Computed values

Mn2CsF6 (I-4m2, No. 119) was studied in r²SCAN+U, where its calculated direct gap Eg^dir equals 1.04 eV.